DFT results

zinc-blende cadmium telluride (F-43m), cadmium-site sodium complexed with a tellurium-site vacancy, charge +1, atom: Na with 3 Te at 2.95 Å, part of the defect by PBEsol ΔSCF on r²SCAN geometries (remark: such values missed their lab check, which had only other elements) → Na 1s binding energy minus that of sodium substituting for cadmium in charge state -1 1.45 eV